Task: estimate the r2SCAN+rVV10 result for a (011)-oriented surface of C$_{8}$H$_{4}$ClN$_{2}$OTl (space group P2$_{1}$/c, #14) (top layer N (out of ON), then half a plane of C, TlCl, O, O (out of ON) and C, from the bulk band edges).
Answer: ionisation energy 5.19 eV

Task: estimate the DFT-HSE06 result for a (100)-oriented surface of HfZrO$_{4}$ (space group Cmmm, #65) (top layer O, then HfZrO$_{2}$, from the bulk band edges).
Answer: ionisation energy 8.48 eV

Task: estimate the DFT-HSE06 result for the (001) surface of NaBC4O8 (space group Cmcm) (ending in O over O and C, from the bulk band edges).
Answer: ionisation energy 8.99 eV

Task: estimate the DFT-r2SCAN result for a (001)-oriented surface of Cu$_{4}$In$_{3}$AlSe$_{8}$ (space group P1, #1) (top layer Cu, then Se, from the bulk band edges).
Answer: ionisation energy 5.09 eV

Q: What does DFT-HSE06 give for a (001)-oriented surface of KOH (space group P2$_{1}$/c, #14) (top layer H, then O, from the bulk band edges)?
A: The ionisation energy is 5.41 eV.

Task: estimate the DFT-HSE06 result for the (001) surface of high-pressure clinoenstatite (MgSiO3) (space group C2/c) (ending in O over 2 O, from the bulk band edges).
Answer: ionisation energy 8.28 eV

Task: estimate the DFT-HSE06 result for a (112)-oriented surface of NaS$_{2}$ (space group I-42d, #122) (top layer half a plane of Na, then Na and S, from the bulk band edges).
Answer: ionisation energy 5.07 eV

Task: estimate the r2SCAN+rVV10 result for the (110) surface of C6H8CdN10O4 (space group C2/c) (ending in H over N, from the bulk band edges).
Answer: ionisation energy 7.13 eV

Q: What does r2SCAN+rVV10 give for a (100)-oriented surface of Sr$_{3}$SiO (space group Pnma, #62) (top layer 2 Sr, then Si, from the bulk band edges)?
A: The ionisation energy is 1.83 eV.

Task: estimate the DFT-HSE06 result for a (100)-oriented surface of Mg$_{4}$Se$_{3}$S (space group Pmn2$_{1}$, #31) (top layer Mg$_{2}$Se$_{2}$, then Mg$_{2}$SeS, from the bulk band edges).
Answer: ionisation energy 6.99 eV

Task: estimate the r2SCAN+rVV10 result for a (110)-oriented surface of In$_{3}$AsSe$_{2}$S (space group Pmn2$_{1}$, #31) (top layer S, then InSe, from the bulk band edges).
Answer: ionisation energy 5.67 eV

Q: What does DFT-r2SCAN give for a (100)-oriented surface of tetragonal Lu$_{2}$Ge$_{2}$O$_{7}$ (top layer O, then O, O and LuGeO, from the bulk band edges)?
A: The ionisation energy is 8.72 eV.